Computed values

[r²SCAN+rVV10] BiSc6Se4 (space group No. 63): elongation of the equilibrium shape = 1.16, flatness of the equilibrium shape = 1.043, share of the equilibrium shape on its main form of face = 52 %, mean surface energy of the equilibrium shape = 0.86 J/m², formation energy of a 5 nm particle = -1.341 eV per atom, sphericity of the equilibrium shape = 0.88
[r²SCAN+rVV10] LaNiSn (space group No. 62): elongation of the equilibrium shape = 1.11, flatness of the equilibrium shape = 1.01, share of the equilibrium shape on its main form of face = 34 %, mean surface energy of the equilibrium shape = 1.147 J/m², formation energy of a 5 nm particle = -0.469 eV per atom, sphericity of the equilibrium shape = 0.94
[r²SCAN+rVV10] RbCdGeAs2 (space group No. 2): elongation of the equilibrium shape = 1.37, flatness of the equilibrium shape = 1.2, share of the equilibrium shape on its main form of face = 25 %, mean surface energy of the equilibrium shape = 0.47 J/m², formation energy of a 5 nm particle = -0.295 eV per atom, sphericity of the equilibrium shape = 0.897
[r²SCAN] Gd2Os3B5 (space group C2): elongation of the equilibrium shape = 1.06, flatness of the equilibrium shape = 1.11, share of the equilibrium shape on its main form of face = 22 %, mean surface energy of the equilibrium shape = 2.08 J/m², formation energy of a 5 nm particle = -0.320 eV per atom, sphericity of the equilibrium shape = 0.95
[r²SCAN] Ca2Ge7O16 (space group No. 117): elongation of the equilibrium shape = 1, flatness of the equilibrium shape = 1.18, share of the equilibrium shape on its main form of face = 66 %, mean surface energy of the equilibrium shape = 1.10 J/m², formation energy of a 5 nm particle = -2.006 eV per atom, sphericity of the equilibrium shape = 0.91
[r²SCAN] HoFe4P2 (space group P42/mnm): elongation of the equilibrium shape = 1, flatness of the equilibrium shape = 1.06, mean surface energy of the equilibrium shape = 1.70 J/m², formation energy of a 5 nm particle = -0.473 eV per atom, sphericity of the equilibrium shape = 0.95, share of the equilibrium shape on {001} = 4.5 %
[r²SCAN] FeNiCuGe2 (space group No. 51) (remark: with most of the surface rearranged): elongation of the equilibrium shape = 1.03, flatness of the equilibrium shape = 1.01, mean surface energy of the equilibrium shape = 1.424 J/m², formation energy of a 5 nm particle = 0.060 eV per atom, sphericity of the equilibrium shape = 0.97
[r²SCAN+rVV10] Lu4BiP3 (space group No. 139): elongation of the equilibrium shape = 1.13, flatness of the equilibrium shape = 1, share of the equilibrium shape on its main form of face = 69 %, mean surface energy of the equilibrium shape = 0.79 J/m², formation energy of a 5 nm particle = -1.304 eV per atom, sphericity of the equilibrium shape = 0.80
[r²SCAN] TaCoSi (space group No. 62): elongation of the equilibrium shape = 1, flatness of the equilibrium shape = 1.01, share of the equilibrium shape on its main form of face = 37 %, mean surface energy of the equilibrium shape = 2.885 J/m², formation energy of a 5 nm particle = -0.381 eV per atom, sphericity of the equilibrium shape = 0.95
[r²SCAN] Ni5O6 (space group C2/m): elongation of the equilibrium shape = 1.01, flatness of the equilibrium shape = 1.13, share of the equilibrium shape on its main form of face = 52 %, mean surface energy of the equilibrium shape = 1.054 J/m², formation energy of a 5 nm particle = -1.015 eV per atom
[r²SCAN+rVV10] La2MgSb4 (space group P-4m2) (remark: with most of the surface rearranged): elongation of the equilibrium shape = 1.11, flatness of the equilibrium shape = 1, share of the equilibrium shape on its main form of face = 23 %, mean surface energy of the equilibrium shape = 0.86 J/m², formation energy of a 5 nm particle = -0.786 eV per atom, sphericity of the equilibrium shape = 0.97
[r²SCAN] tetragonal pentamolybdenum trisilicide: elongation of the equilibrium shape = 1, flatness of the equilibrium shape = 1.037, share of the equilibrium shape on its main form of face = 24 %, mean surface energy of the equilibrium shape = 2.52 J/m², formation energy of a 5 nm particle = -0.125 eV per atom, sphericity of the equilibrium shape = 0.98
[r²SCAN+rVV10] Cu8Ge (space group No. 139): elongation of the equilibrium shape = 1.03, flatness of the equilibrium shape = 1, share of the equilibrium shape on its main form of face = 51 %, mean surface energy of the equilibrium shape = 1.73 J/m², formation energy of a 5 nm particle = 0.164 eV per atom, sphericity of the equilibrium shape = 0.95
[r²SCAN] Sc4C2As (space group Cmcm): elongation of the equilibrium shape = 1.22, flatness of the equilibrium shape = 1.02, share of the equilibrium shape on its main form of face = 57 %, mean surface energy of the equilibrium shape = 1.29 J/m², formation energy of a 5 nm particle = -0.767 eV per atom, sphericity of the equilibrium shape = 0.88
[r²SCAN+rVV10] Cu2TiSe3 (space group No. 12): elongation of the equilibrium shape = 1.08, flatness of the equilibrium shape = 1.647, share of the equilibrium shape on its main form of face = 43 %, mean surface energy of the equilibrium shape = 0.48 J/m², formation energy of a 5 nm particle = -0.680 eV per atom, sphericity of the equilibrium shape = 0.85
[r²SCAN] BaCeO3 (space group Pnma): elongation of the equilibrium shape = 1.01, flatness of the equilibrium shape = 1.02, share of the equilibrium shape on its main form of face = 43 %, mean surface energy of the equilibrium shape = 0.868 J/m², formation energy of a 5 nm particle = -3.308 eV per atom, sphericity of the equilibrium shape = 0.93
[r²SCAN+rVV10] In3Te2 (space group No. 166): elongation of the equilibrium shape = 1, flatness of the equilibrium shape = 1.098, share of the equilibrium shape on its main form of face = 49 %, mean surface energy of the equilibrium shape = 0.39 J/m², formation energy of a 5 nm particle = -0.242 eV per atom, sphericity of the equilibrium shape = 0.93
[r²SCAN+rVV10] Li3LaGa2 (space group C2/m): elongation of the equilibrium shape = 1.11, flatness of the equilibrium shape = 1.114, share of the equilibrium shape on its main form of face = 18 %, mean surface energy of the equilibrium shape = 0.82 J/m², formation energy of a 5 nm particle = -0.241 eV per atom, sphericity of the equilibrium shape = 0.94
[r²SCAN+rVV10] Sc5Sb4Te (space group No. 87): elongation of the equilibrium shape = 1, flatness of the equilibrium shape = 1.01, mean surface energy of the equilibrium shape = 0.689 J/m², formation energy of a 5 nm particle = -1.036 eV per atom, sphericity of the equilibrium shape = 0.81
[r²SCAN] Ti5NbC5 (space group No. 12): elongation of the equilibrium shape = 1.07, flatness of the equilibrium shape = 1.08, share of the equilibrium shape on its main form of face = 36 %, mean surface energy of the equilibrium shape = 1.87 J/m², formation energy of a 5 nm particle = -0.709 eV per atom, sphericity of the equilibrium shape = 0.80
[r²SCAN+U] MgFeCrO4 (space group Imma) (remark: with most of the surface rearranged): elongation of the equilibrium shape = 1.031, flatness of the equilibrium shape = 1.01, mean surface energy of the equilibrium shape = 1.48 J/m², formation energy of a 5 nm particle = -2.210 eV per atom
[r²SCAN] Pd8Se (space group No. 139) (remark: with most of the surface rearranged): elongation of the equilibrium shape = 1.01, mean surface energy of the equilibrium shape = 1.16 J/m², formation energy of a 5 nm particle = 0.115 eV per atom, sphericity of the equilibrium shape = 0.96, share of the equilibrium shape on {001} = 0.3 %
[r²SCAN] SrCuO2 (space group No. 63): elongation of the equilibrium shape = 1.1, flatness of the equilibrium shape = 1.003, share of the equilibrium shape on its main form of face = 54 %, mean surface energy of the equilibrium shape = 0.79 J/m², formation energy of a 5 nm particle = -1.844 eV per atom, sphericity of the equilibrium shape = 0.87
[r²SCAN+rVV10] Pr3SeS2 (space group No. 164): elongation of the equilibrium shape = 1, flatness of the equilibrium shape = 1.01, share of the equilibrium shape on its main form of face = 100 %, mean surface energy of the equilibrium shape = 0.73 J/m², formation energy of a 5 nm particle = -2.095 eV per atom, sphericity of the equilibrium shape = 0.81